Calculations on monoclinic HfGeO4 (C2/m) with DFT-PBEsol yield a modulus of rigidity (Hill average) of 33.30 GPa, a VRH Young's modulus of 93.02 GPa, a Poisson's ratio (Voigt–Reuss–Hill average) of 0.397, a longitudinal wave velocity of the polycrystalline aggregate of 5.336 km s⁻¹ and a transverse elastic wave velocity in the polycrystal of 2.210 km s⁻¹.
With r2SCAN+rVV10, we obtain for Nb3CoAl3Si2 (P-62m) a volume per atom of 14.5 Å^3/atom.
Calculations on monoclinic YBr3 (C2/m) with rVV10 (remark: without LO-TO splitting) yield a highest Γ-point phonon frequency of 211 cm^-1.
Calculations on rhombohedral CdSiF6 (R-3) (biaxial ε_∥ = +1%, (10-10) plane) with DFT (LDA) yield a volume per atom of 11.5 Å^3/atom.
With DFT-PBEsol, we obtain for Co2GaBiO6 (R3) (remark: not the ground state) a second-order elastic constant C13 of 112.2 GPa, a second-order elastic constant C33 of 180.8 GPa, a second-order elastic constant C44 of 44.55 GPa, a highest spin magnetic moment among all atomic sites of 2.408 Bohr magnetons, a Poisson's ratio (Voigt–Reuss–Hill average) of 0.350 and a longitudinal wave velocity of the polycrystalline aggregate of 5.515 km s⁻¹.
With DFT-PBEsol, we obtain for TaTiMoRh (P4mm) (remark: doubtful) a free-carrier plasma energy in the c direction of 2.618 eV.
With DFT-PBEsol, we obtain for rhombohedral Al4P3As (R3m) (biaxial ε_∥ = -1.5%, (0001) plane) (remark: without LO-TO splitting) a highest Γ-point phonon frequency of 462 cm^-1.
With DFT-r2SCAN, we obtain for rhombohedral CdAlSbSe (R3m) an electron effective mass m* of 0.12 m0.
With DFT-HSE06, we obtain for cubic CaLaAgCu (F-43m) (remark: doubtful: it includes the strain energy of another functional's geometry) a formation energy per atom of -0.21 eV per atom.
With TM, we obtain for Li6AsSb (P-6m2) a formation energy per atom of -0.66 eV per atom.
Calculations on orthorhombic MnCd3O4 (Pmmm) with AM05 yield a magnetic moment of 0.00 μB/atom.
Calculations on orthorhombic Zr3SeS (Cmcm) with DFT-r2SCAN yield a formation energy per atom of -1.31 eV per atom.
With DFT-PBEsol, we obtain for tetragonal Pb5S4Se (I4/mmm) a formation energy per atom of -0.55 eV per atom.
Calculations on rhombohedral Sc2GeS (R-3m) with TPSS (remark: doubtful: it includes the strain energy of another functional's geometry) yield a formation energy per atom of -1.42 eV per atom.
Calculations on rhombohedral Ge8S3Se4Te (R3m) with DFT-PBEsol (remark: doubtful: it relaxed to a cell whose proportions differ from the given one's by over 8%) yield a lowest zone-centre optic mode frequency (negative when imaginary) of 30.58 cm^-1, an isotropic average of the lattice thermal conductivity tensor at room temperature of 1.348 W/(m·K), a 300 K lattice thermal conductivity (LTC) transverse to the c axis of 1.492 W/(m·K), a lattice thermal conductivity in the c direction at room temperature of 1.061 W/(m·K) and a κ_l,avg (300 K, no isotope scattering) of 1.355 W/(m·K).
With WC, we obtain for tetragonal Ti2N2S (I4/mmm) (constrained to the Hf2N2S lattice) (remark: doubtful: the gap is so narrow that the bands may be crossed or inverted) a calculated lowest direct band-gap energy E_dir of 0.072 eV.